Sb2SeTe2, free-standing 2D crystal, -1.5% biaxial strain in its plane by PET-OMat-S (machine-learned potential) (remark: without LO-TO splitting) => ω_max(Γ) 182 1/cm